With PBEsol on HSE06 geometries, we obtain for interstitial H in 3C-SiC (F-43m) (3C polytype, charge 0, spin 1/2, about Cs symmetry) (remark: this charge is never the stable one; the cell is far too small for this state) a net spin on all the C atoms of 0.25 electrons, a net spin on all the H atoms of 0.01 electrons and a net spin on all the Si atoms of 0.73 electrons.